Computed values

bare W(110) surface, reaction [C5H7O2]* + MoCl5 → Cl* + [C5H7O2]MoCl4* at a full inhibitor layer of acetylacetone (enol) (bound by Hacac → C5H7O2* + ½ H2; 2.7 per nm²), 1.48 nm² cell, gas at 10 Pa by transition-state theory on rev-vdW-DF2//r²SCAN+rVV10 (remark: not checked against measurements; a lower path may exist; from a constrained structure, not a true saddle; other bonds change too; the top may be a constrained point on the way into the layer; with estimated vibrations) -> log10 of the reverse rate constant in s⁻¹ (400 °C) 5.0
1,3-dimethylimidazol-2-ylidene adsorbed on Si(100)-(2×1), with one Cl on each dimer atom, coverage 0.85 per nm², intact by r²SCAN+rVV10 (remark: a bond of the surface opens) -> deformation energy of the surface 2.94 eV, deformation energy of the adsorbate 0.20 eV, interaction energy of the deformed adsorbate and surface -4.20 eV, nonlocal dispersion term of the adsorption energy -0.64 eV
gaseous SnHCl by ωB97X-D3(BJ) -> dipole moment 2.78 D
ligand dissociation step Cu(acac)2* → Cu(acac)* + acac* over Cu(111), acac: acetylacetonate by rev-vdW-DF2 -> Cu-O distance in the transition state (breaking bond) 2.41 Å, magnitude of the transition state's imaginary frequency (rigid slab) 49 cm-1, net Bader charge on the adsorbate in the transition state -0.84 e, zero-point correction to the forward barrier 0.02 eV
zinc-blende SiGe [No. 216], Cu(i) defect, an ordered alloy, charge +1, atom: Si with 4 Ge at 2.40 to 2.44 Å and 1 Cu at 2.46 Å, 2.5 Å from the defect by r²SCAN ΔSCF (remark: such values missed their lab check; one k-point can split like atoms by about 0.3 eV; the frozen core may make Si's shifts 10 to 20% too large) -> core-level Si 2p binding-energy shift (relative to the perfect crystal) 0.39 eV, initial-state part of the Si 2p shift (relative to the perfect crystal) 0.43 eV, final-state (screening) part of the Si 2p shift (relative to the perfect crystal) -0.04 eV
bare Cu(111) versus methylated amorphous SiO2 (a model of SiOCH), with 2.8 Si-CH3 and 1.4 OH per nm², initial uptake of tricarbonyl(2,3-dimethylbutadiene)ruthenium after the inhibitor acetylacetone (enol) (100 Pa; a layer with a one-molecule gap in each cell wherever it stays), precursor at 10 Pa by transition-state theory on r²SCAN+rVV10 (no better than guessing on published processes) (remark: this method missed its lab check on sticking probabilities; first steps on ideal surfaces, not a film's selectivity; one patch of a glass that a learned potential made; the limits are for a further step that takes 1 s or no time; the slab may have a lower form; this approach missed its lab check on selectivity; uptake on Cu(111) is rough; uptake on SiOCH may be too low) -> lower limit of log10 of the uptake rate on Cu(111) over that on SiOCH (150 °C) 8.6, lower limit of log10 of the uptake rate on Cu(111) over that on SiOCH (250 °C) 4.3, lower limit of log10 of the uptake rate on Cu(111) over that on SiOCH (350 °C) 1.4, upper limit of log10 of the uptake rate on Cu(111) over that on SiOCH (150 °C) 13.3, upper limit of log10 of the uptake rate on Cu(111) over that on SiOCH (250 °C) 13.6, upper limit of log10 of the uptake rate on Cu(111) over that on SiOCH (350 °C) 13.7
clean C54-TiSi2(001), reaction SiMe2(NMe2)2 → SiMe2(NMe2)* + NMe2* (with further changes of bonds; SiMe2(NMe2)2 = bis(dimethylamino)dimethylsilane), 1.57 nm² cell, gas at 10 Pa by transition-state theory on optB88-vdW//r²SCAN+rVV10 (remark: r2SCAN+rVV10 missed its lab check on sticking probabilities; a lower path may exist; other bonds change too; the product can fall back, so it assumes a further step that takes 1 s; the slab has a lower form) -> log10 of the net rate per site in s⁻¹, ignoring competing reactions (150 °C) 4.3, log10 of the net rate per site in s⁻¹, ignoring competing reactions (250 °C) 2.5, log10 of the net rate per site in s⁻¹, ignoring competing reactions (350 °C) -0.3, log10 of the net rate per site in s⁻¹, ignoring competing reactions (450 °C) -2.3
isolated O⁰–Mn⁰ atom pair, lowest electronic state found, spin-unrestricted by scalar-relativistic CCSD(T) (remark: unlike r2SCAN's) -> net number of unpaired spins (0.4 Å apart) 1
GaN [P63mc], wurtzite structure, in tension along [2-1-10], other stresses relaxed by r2SCAN -> true tensile stress (at 1% tensile strain) 2.92 GPa, true tensile stress (at 2.5% tensile strain) 7.15 GPa, true tensile stress (at 5% tensile strain) 13.7 GPa, true tensile stress (at 7.5% tensile strain) 19.4 GPa, true tensile stress (at 10% tensile strain) 24.4 GPa, true tensile stress (at 12.5% tensile strain) 28.7 GPa
the gas-phase protolysis B(CH3)3 + HCOOH → B(CH3)2(OCHO) + CH4 by ωB97X-D3(BJ) -> reaction entropy at 298 K and 1 bar -20.3 J/(mol K), zero-point contribution to the reaction enthalpy -0.5 kJ/mol
aluminum-doped tetragonal Hf0.75Zr0.25O2 (space group P42/nmc) with Al on 12.5% of its cation sites and compensating vacancies on 3.12% of its O sites, stress-free, one quasi-random Hf21Zr7Al4O62 cell by r²SCAN+rVV10 (remark: the tetragonal cell is distorted, and is tetragonal only on average) -> volume per cation site 32.79 Å³
pristine Ru(0001), N atom (bonded to 2 C and Si, and to Ru of the surface) of intact adsorbed SiMe3(NEt2), coverage 0.99 per nm² by PBEsol ΔSCF on r²SCAN+rVV10 geometries (remark: not checked against measurements) -> core-level N 1s binding-energy shift (relative to N bonded to 2 C and Si in gaseous SiMe3(NEt2), after adding the adsorbate-free surface's work function) 0.77 eV
amorphous Ga2O3, O atom (bonded to 3 Ga; 2.91 Å from the defect) at interstitial H (charge -1; as H on metal; nearest metals Ga at 1.6 Å, Ga at 2.5 Å, Ga at 2.6 Å, Ga at 2.8 Å and Ga at 3.7 Å) by HSE06 on r²SCAN geometries (remark: such values missed their lab check; a learned potential made the glass; usually not the lowest form at this charge; includes a lasting rearrangement of the glass) -> quadrupole coupling C_Q of ¹⁷O 6.86 MHz
SiH3I* on Si-terminated TaSi2(10-12) by detailed balance with unit sticking on optB88-vdW//rev-vdW-DF2 (remark: the same calculation in rev-vdW-DF2 missed its lab check on binding energies) -> log10 of the desorption rate constant in s⁻¹ (200 °C) 11.3, log10 of the desorption rate constant in s⁻¹ (300 °C) 12.0, log10 of the desorption rate constant in s⁻¹ (400 °C) 12.4
non-crystalline SiO2 with 4.1 surface OH groups per square nanometer, reaction O-H* + Mo(cht)(CO)3 → O-Mo(CO)3(cht·H)* (Mo(cht)(CO)3 = tricarbonyl(cycloheptatriene)molybdenum) at a full inhibitor layer of (dimethylamino)trimethylsilane (bound by SiMe3(NMe2) + H* → SiC3H9* + C2H7N; 2.8 per nm²), 1.45 nm² cell by r²SCAN+rVV10 (remark: not checked against measurements; from a constrained structure, not a true saddle; one patch of a glass that a learned potential made; the slab has a lower form; the true top may be higher) -> transition-state energy (relative to the separated reactants) 1.78 eV, activation barrier (from the adsorbed state) 2.40 eV, shift of the transition-state energy by the inhibitor (inhibited less uninhibited surface, each at its best site) 1.73 eV
Al(Me-amd)(CH3)2 adsorbed on Al-terminated θ-CuAl2(001), Me-amd: N,N'-dimethylacetamidinate by r²SCAN+rVV10//rev-vdW-DF2 (remark: the same calculation in rev-vdW-DF2 missed its lab check; some starts fell apart, so it may be short-lived) -> adsorption energy (negative if bound) -1.99 eV, formation energy (against Al(s), CH4(g), NH3(g) and H2(g)) 3.26 eV
AlCl4* dissociation to AlCl3* + Cl* on the CoAl(110) surface exposing both Al and Co by harmonic transition-state theory on RPBE//rev-vdW-DF2 (remark: a bond is so stretched that an adsorbate may be little more than its pieces; the barrier may be too low, as DFT didn't follow the whole path) -> log10 of the forward rate constant in s⁻¹ (200 °C) 8.1, log10 of the forward rate constant in s⁻¹ (300 °C) 8.9, log10 of the forward rate constant in s⁻¹ (400 °C) 9.4
gaseous HfMeCl3, name: trichloro(methyl)hafnium by ωB97X-D3(BJ) -> Hirshfeld charge on the Hf atom 0.69 e, Hirshfeld charge on the methyl ligand -0.15 e, Hirshfeld charge on each Cl atom -0.18 e
wurtzite AlN co-doped with Sr (12.5% of cation sites) and Ti (12.5% of cation sites), stress-free, one quasi-random Al36Sr6Ti6N48 cell by r²SCAN+rVV10 (remark: not checked against measurements) -> lattice constant a 3.238 Å, lattice constant c 5.121 Å
CaF2-type PtAl2, r2SCAN structure by LAK + Boltzmann transport with a constant mean free path (remark: not checked against measurements) -> transverse orbital magnetoresistance Δρ/ρ (averaged over three axes, with field times mean free path at 100 T nm) 0.35 %, transverse orbital magnetoresistance Δρ/ρ (averaged over three axes, with field times mean free path at 1000 T nm) 14 %, longitudinal orbital magnetoresistance Δρ/ρ (averaged over three axes, with field times mean free path at 100 T nm) 0.32 %, longitudinal orbital magnetoresistance Δρ/ρ (averaged over three axes, with field times mean free path at 1000 T nm) 9.6 %
InGaZnO4 (amorphous, quench rate = 270 K/ps), Ga atom (bonded to 4 O at 1.80 to 1.89 Å) (the higher in coupling of 2 such), defect-free, quenched sample 5 by r2SCAN (remark: such values missed their lab check; a learned potential made the glass; the sign means little, as η is near 1) -> quadrupole coupling C_Q of ⁷¹Ga 17.0 MHz, field-gradient asymmetry η 0.93
clean monoclinic HfO2(-111), ordered monolayer of the thiol C6H6S (R-SH → RS* + H*, R = phenyl, H* on a surface anion), 2.29 molecules per nm², 1 per cell by r²SCAN+rVV10 on rev-vdW-DF2 geometries (remark: not checked against measurements) -> reaction energy per molecule (from the uncoated surface and the gas, negative if favourable) -2.29 eV
bare Mo(110) surface, reaction MoO2Br2 → MoO2Br* + Br* at a full inhibitor layer of bis(dimethylamino)dimethylsilane (bound by SiMe2(NMe2)2 → SiC6H17N2* + ½ H2; 2.0 per nm²), less one molecule per cell,, 1.54 nm² cell by r²SCAN+rVV10 (remark: not checked against measurements; other bonds change too) -> reaction energy (from the separated reactants to the adsorbed products) -6.30 eV
α-Al2O3 [No. 167], Hf(Al)–H(i) pair, charge -1, C1 but nearly C3 symmetry, atom: the defect's H, with 1 Al, 1 Hf and 2 O as neighbours by r2SCAN -> on-site force constant (stiffest axis, with all other atoms held) 20.5 eV/Å², on-site force constant (middle axis, with all other atoms held) 5.10 eV/Å², on-site force constant (softest axis, with all other atoms held) 4.90 eV/Å², harmonic zero-point energy with H less that with D 84 meV